Calculated properties

When the etch step H2O2(g) → H2O (near the surface, with no covalent bond to it) + O (on its neighbour Ge and a further Si), with the surface's Ge-Si parted (the first reaction of H2O2 near the Si-Ge back bond of (*Ge)(*Si)(*SiH)SiH; Ge in place of one of the site's Si neighbours) on Si(100)-(2×1) surface with every surface dimer terminated by one H per atom (A = 1.18 nm² per surface cell) is calculated with transition-state theory on HSE06-D3(BJ)//r2SCAN+rVV10 with a ωB97M-V cluster correction (remark: r2SCAN+rVV10 missed its lab check on barriers; another bond may react more easily), the log10 of the rate of crossing the barrier in s⁻¹ (from the gas at 1 Torr, per free site, 25 °C) is -16.4, the log10 of the rate of crossing the barrier in s⁻¹ (from the gas at 1 Torr, per free site, 250 °C) is -8.4, the log10 of the rate of crossing the barrier in s⁻¹ (from the gas at 1 Torr, per free site, 600 °C) is -3.9, the log10 of the rate constant of crossing the barrier in s⁻¹ (from the adsorbed state, 25 °C) is -10.3, the log10 of the rate constant of crossing the barrier in s⁻¹ (from the adsorbed state, 250 °C) is -0.8 and the log10 of the rate constant of crossing the barrier in s⁻¹ (from the adsorbed state, 600 °C) is 4.2.

When the etch step (*O)2SiF2 + CF4(g) → (*O)SiF3 + *OCF3 (CF4 breaking the Si-O back bond) on amorphous SiO2 slab carrying 4.1 F atoms per nm² of surface (1.45 nm² slab cell, reaction at the Si with starting bonds of 1.56 and 1.58 Å to F and 1.60 and 1.61 Å to O, of which the 1.61 Å one is cleaved) is calculated with transition-state theory on rev-vdW-DF2//r2SCAN+rVV10 (remark: r2SCAN+rVV10 missed its lab check on barriers; one patch of a glass that a learned potential made; one site of one small amorphous model; the surface is metastable, as it has a lower form), the log10 of the rate of crossing the barrier in s⁻¹ (from the gas at 1 Torr, per free site, 25 °C) is -46.0, the log10 of the rate of crossing the barrier in s⁻¹ (from the gas at 1 Torr, per free site, 250 °C) is -25.4, the log10 of the rate of crossing the barrier in s⁻¹ (from the gas at 1 Torr, per free site, 600 °C) is -14.2, the log10 of the rate constant of crossing the barrier in s⁻¹ (from the adsorbed state, 25 °C) is -39.4, the log10 of the rate constant of crossing the barrier in s⁻¹ (from the adsorbed state, 250 °C) is -17.5 and the log10 of the rate constant of crossing the barrier in s⁻¹ (from the adsorbed state, 600 °C) is -5.8.